DFT results

Formula, Symmetry, Case, Theory, Remark, Result
the reaction TaF5(g) + 13/2 Si2H6(g) → TaSi2(s) + 5/4 SiF4(g) + 39/4 SiH4(g), -, -, ωB97M-V with measured sublimation enthalpies and rev-vdW-DF2's formation energy of the solid, this method missed its lab check, ΔH_298K for the reaction -4.67 eV
sinoite (Si2N2O), -, "B-for-Si substitution (B_{Si}), charge -1, C1 symmetry, local vibrational mode: the 2nd highest of 3, mostly of atoms other than the defect's B, in a phonon gap", r2SCAN meta-GGA, "its lab check passed, but had no case like this", mode frequency (harmonic) 829 cm-1; harmonic vibrational frequency with the defect's ¹¹B replaced by ¹⁰B 835 cm-1
amorphous InGaZnO4 of low density (4.75 g/cm³), -, "O atom (bonded to 3 In and 1 Ga at 1.94 to 2.24 Å), defect-free, quenched sample 5", r2SCAN with semicore states, "such values missed their lab check; a learned potential made the glass; the sign means little, as η is near 1", ¹⁷O QCC (C_Q) 2.34 MHz
the reaction CCC* → C2* + C* on Rh(211), -, -, RPBE//rev-vdW-DF2, not checked against measurements, reaction energy for separately adsorbed reactants and products -0.92 eV
gas-phase DEA channel SnF(OH)2 + e⁻ → SnF(OH)⁻ + OH, -, -, PBE0-D3(BJ)//ωB97X-D3(BJ), not checked against measurements, minimum energy thermochemically required for the reaction at 0 K 0.85 eV
hydrogenated amorphous carbon (a-C:H) with 36% H (modelled as C96H54), -, "reaction C=C + H2O → C(OH)-CH of one molecule with one C=C bond, at one 1.34 Å bond picked as typical, with the attacked C bonded to 1 H and 2 C, and the double bond's other C to 3 C at angles of 117° and 126° to the bond", r2SCAN+rVV10, this method missed its lab check on reaction energies; the glass is a bond-switching model, "ΔG_rxn (25 °C, each gas at 1 bar) 1.50 eV; ΔG_rxn (400 °C, each gas at 1 bar) 2.17 eV; ΔG_rxn (900 °C, each gas at 1 bar) 3.05 eV"
gaseous TiCpCl2⁻, -, "triplet, anion of: dichloro(cyclopentadienyl)titanium", ωB97X-D3(BJ), -, shortest center-to-ligand Ti-C distance 2.346 Å; center-to-ligand d_max(Ti–C) 2.402 Å; distance from central Ti to ligand Cl 2.385 Å; chlorine–titanium–chlorine angle 110 degrees; minimum Cl–Ti–Cp angle 124 degrees; widest angle at titanium between chlorine and a cyclopentadienyl ring centroid 126 degrees
Cl substituting for Si at the coincidence interface of tetragonal WSi2(110) with Si-terminated 3C-SiC(111), -, "one solute atom per 0.71 nm², matched at 4:9 surface cells, rotated by 0.2°, SiC strained by -1.7% and -2.5%", DFT (PBEsol), "the same calculation in r2SCAN missed its lab check; an idealized interface, with no sites tried inside the SiC", "Rice-Wang change in cleavage work per impurity atom (negative when embrittling), impurity left on the WSi2 side of the cleaved interface -1.54 eV"
"(Li, B)-codoped w-ZnO with Li on 4.17% and B on 4.17% of cation sites", -, "zero stress, one Zn44Li2B2O48 special quasirandom structure (SQS), single-domain", HSE06 hybrid DFT, the same calculation in r2SCAN+rVV10 missed its lab check, "33 component of the piezoelectric strain tensor d 9.2 pm/V; 31 component of the piezoelectric strain tensor d -4.5 pm/V; 15 component of the piezoelectric strain tensor d -9.4 pm/V; thin-film piezoelectric coefficient d33,f along c, substrate-clamped 5.13 pm/V"
α-quartz SiO2, P3221, "Cu on Si's site, charge -2, spin 1/2, about C2 symmetry", DD-PBE0 on HSE06 geometries, -, sum of Cu atomic spin populations 0.88 electrons; sum of O atomic spin populations 0.11 electrons; sum of Si atomic spin populations 0.01 electrons
reaction of [ZrF(OH)3(H2O)2] with HF in water to give [ZrF2(OH)2(H2O)2] and H2O, -, -, r2SCAN-D4/SMD//B3LYP-D4 with no outer waters, "not checked against measurements, and ωB97M-V/SMD's mean absolute error on binding constants is 8.1 log units", logarithmic equilibrium constant log K at 25 °C 11.5
gas-phase reaction RuO2 → RuO + O, -, -, PBE0-D3(BJ), not checked against measurements; spin-orbit coupling is treated only roughly, bond dissociation energy at 298 K (as an enthalpy) 489.6 kJ/mol; reaction entropy at a temperature of 298 K and a pressure of 1 bar 133 J/(mol K)